According to transition-state theory on ωB97M-V//r2SCAN+rVV10, the reaction Mo(CO)6 → Mo(CO)5* + CO at a full inhibitor layer of pivalic acid (bound by tBuCOOH + OH* → C5H9O2* + H2O; 2.8 per nm²), less one molecule per cell, on a-SiO2 (4.1 OH/nm²) (A = 1.45 nm², P = 10 Pa) (remark: not checked against measurements; one patch of a glass that a learned potential made; the slab has a lower form; with estimated vibrations) has a log10 of the net rate per site in s⁻¹, ignoring competing reactions (150 °C) of -7.4, a log10 of the net rate per site in s⁻¹, ignoring competing reactions (250 °C) of -5.9 and a log10 of the net rate per site in s⁻¹, ignoring competing reactions (350 °C) of -4.8.
According to transition-state theory on HSE06-D3(BJ)//r2SCAN+rVV10, the reaction Hf(OtBu)4 → Hf(OtBu)3* + OtBu* (Hf(OtBu)4 = tetrakis(tert-butoxo)hafnium) on a-HfO2 (6.7 OH/nm²) (A = 2.39 nm², P = 10 Pa) (remark: r2SCAN+rVV10 missed its lab check on sticking probabilities; a higher saddle may lie on the way; an approximate top, which may be no true saddle; one patch of a glass that a learned potential made; the product can fall back, so it assumes a further step that takes 1 s; with estimated vibrations) has a log10 of the net rate per site in s⁻¹, ignoring competing reactions (150 °C) of -3.7, a log10 of the net rate per site in s⁻¹, ignoring competing reactions (250 °C) of -3.0, a log10 of the net rate per site in s⁻¹, ignoring competing reactions (350 °C) of -4.4 and a log10 of the net rate per site in s⁻¹, ignoring competing reactions (450 °C) of -6.8.
At the transition-state theory on r2SCAN+rVV10 level, the reaction [C4H10O3P]H* + MoO2Cl2 → [C4H10O3P]MoOCl2(OH)* at a full inhibitor layer of butylphosphonic acid (bound by BuPO3H2 → PC4H10O3* + ½ H2; 5.4 per nm²) on bare (110) face of tungsten (A = 1.48 nm², P = 10 Pa) (remark: not checked against measurements; the adsorbed precursor is ionized, so this holds only at about one per cell; the product can fall back, so it assumes a further step that takes 1 s; with estimated vibrations) shows a log10 of the net rate per site in s⁻¹, ignoring competing reactions (250 °C) of -7.6, a log10 of the net rate per site in s⁻¹, ignoring competing reactions (400 °C) of -9.1 and a log10 of the net rate per site in s⁻¹, ignoring competing reactions (550 °C) of -10.0.
According to transition-state theory on rev-vdW-DF2//r2SCAN+rVV10, the reaction Si(nBu)(OH)3 → C4H11O3Si* + H* (by O-H scission, with the H going to the surface's N; Si(nBu)(OH)3 = butyltrihydroxysilane) on clean TiN(100) surface (A = 1.16 nm², P = 10 Pa) (remark: this method missed its lab check on sticking probabilities; the product can fall back, so it assumes a further step that takes 1 s) has a log10 of the net rate per site in s⁻¹, ignoring competing reactions (150 °C) of 1.4, a log10 of the net rate per site in s⁻¹, ignoring competing reactions (250 °C) of 0.2, a log10 of the net rate per site in s⁻¹, ignoring competing reactions (350 °C) of -2.3 and a log10 of the net rate per site in s⁻¹, ignoring competing reactions (450 °C) of -4.1.
At the transition-state theory on rev-vdW-DF2//r2SCAN+rVV10 level, the reaction Ru(EtCp)2 → C14H17Ru* + H* (by C-H scission; Ru(EtCp)2 = bis(ethylcyclopentadienyl)ruthenium) at a full inhibitor layer of butylamine (bound by BuNH2 → C4H10N* + ½ H2; 6.1 per nm²), less one molecule per cell, on bare Cu(111) (1.48 nm² cell, gas at 10 Pa) (remark: not checked against measurements; an unconfirmed saddle; assumes that the H is carried off; with estimated vibrations) shows a log10 of the net rate per site in s⁻¹, ignoring competing reactions (150 °C) of -20.3, a log10 of the net rate per site in s⁻¹, ignoring competing reactions (250 °C) of -16.6 and a log10 of the net rate per site in s⁻¹, ignoring competing reactions (350 °C) of -14.0.
At the transition-state theory on rev-vdW-DF2//r2SCAN+rVV10 level, the reaction O-H* + HfCl4 → O-HfCl3* + HCl at a full inhibitor layer of (dimethylamino)trimethylsilane (bound by SiMe3(NMe2) + H* → SiC3H9* + C2H7N; 2.7 per nm²) on amorphous Al2O3 with 7.2 OH per nm² (1.11 nm² cell, gas at 10 Pa) (remark: not checked against measurements; one patch of a glass that a learned potential made; the slab has a lower form; with estimated vibrations) shows a log10 of the net rate per site in s⁻¹, ignoring competing reactions (150 °C) of -3.3, a log10 of the net rate per site in s⁻¹, ignoring competing reactions (250 °C) of -3.0 and a log10 of the net rate per site in s⁻¹, ignoring competing reactions (350 °C) of -2.8.
At the transition-state theory on optB88-vdW//r2SCAN+rVV10 level, the reaction PhCOOH → C7H5O2* + H* (by O-H scission; PhCOOH = benzoic acid) on bare (110) face of molybdenum (A = 1.12 nm², P = 10 Pa) (remark: r2SCAN+rVV10 missed its lab check on sticking probabilities) shows a log10 of the net rate per site in s⁻¹, ignoring competing reactions (150 °C) of 4.4, a log10 of the net rate per site in s⁻¹, ignoring competing reactions (250 °C) of 4.3, a log10 of the net rate per site in s⁻¹, ignoring competing reactions (350 °C) of 4.3 and a log10 of the net rate per site in s⁻¹, ignoring competing reactions (450 °C) of 4.2.
At the transition-state theory on rev-vdW-DF2//r2SCAN+rVV10 level, the reaction Ru(tmm)(CO)3 → Ru(tmm)(CO)2* + CO* (Ru(tmm)(CO)3 = tricarbonyl(trimethylenemethane)ruthenium) at a full inhibitor layer of ethanol (bound by EtOH → C2H5O* + ½ H2; 5.7 per nm²) on bare (0001) face of ruthenium (A = 1.57 nm², P = 10 Pa) (remark: not checked against measurements; from a constrained structure, not a true saddle; the inhibitors move aside, over an unknown barrier; the top may be a constrained point on the way into the layer; with estimated vibrations) shows a log10 of the net rate per site in s⁻¹, ignoring competing reactions (150 °C) of -24.3, a log10 of the net rate per site in s⁻¹, ignoring competing reactions (250 °C) of -19.8 and a log10 of the net rate per site in s⁻¹, ignoring competing reactions (350 °C) of -16.8.
At the transition-state theory on r2SCAN+rVV10 level, the reaction Ru(tmm)(CO)2* + H2 → Ru(tmm)(CO)2(H2) (which leaves the surface) on amorphous Si3N4 with 4.3 NH2 and 4.3 NH per nm², carrying the product of Ru(tmm)(CO)3 → Ru(tmm)(CO)2* + CO (A = 1.16 nm², P = 10 Pa) (remark: not checked against measurements; a higher saddle may lie on the way; its edge-sharing tetrahedra may be unusually reactive; one patch of a glass that a learned potential made; the slab has a lower form) shows a log10 of the net rate per site in s⁻¹, ignoring competing reactions (150 °C) of -6.6, a log10 of the net rate per site in s⁻¹, ignoring competing reactions (250 °C) of -4.5, a log10 of the net rate per site in s⁻¹, ignoring competing reactions (350 °C) of -3.0 and a log10 of the net rate per site in s⁻¹, ignoring competing reactions (450 °C) of -1.9.
According to transition-state theory on HSE06-D3(BJ)//r2SCAN+rVV10, the reaction O-H* + MoOF4 → O-MoOF3* + HF on a-TiO2 (4.1 OH/nm²) (A = 1.46 nm², P = 10 Pa) (remark: r2SCAN+rVV10 missed its lab check on sticking probabilities; one patch of a glass that a learned potential made) has a log10 of the net rate per site in s⁻¹, ignoring competing reactions (150 °C) of 4.3, a log10 of the net rate per site in s⁻¹, ignoring competing reactions (250 °C) of 4.2, a log10 of the net rate per site in s⁻¹, ignoring competing reactions (350 °C) of 4.1 and a log10 of the net rate per site in s⁻¹, ignoring competing reactions (450 °C) of 3.8.
According to transition-state theory on rev-vdW-DF2//r2SCAN+rVV10, the reaction Ru(PhEt)(Et-chd) → C16H21Ru* + H* (by C-H scission; Ru(PhEt)(Et-chd) = (1-ethyl-1,4-cyclohexadiene)(ethylbenzene)ruthenium) on model native oxide of Cu: Cu2O(100), bridging OH coverage 5.6 per nm² (A = 1.43 nm², P = 10 Pa) (remark: this method missed its lab check on sticking probabilities; a by-product's leaving isn't counted; a lower path may exist; crowded by its periodic images; the product can fall back, so it assumes a further step that takes 1 s; with estimated vibrations) has a log10 of the net rate per site in s⁻¹, ignoring competing reactions (150 °C) of -21.7, a log10 of the net rate per site in s⁻¹, ignoring competing reactions (250 °C) of -20.6, a log10 of the net rate per site in s⁻¹, ignoring competing reactions (350 °C) of -19.8 and a log10 of the net rate per site in s⁻¹, ignoring competing reactions (450 °C) of -19.3.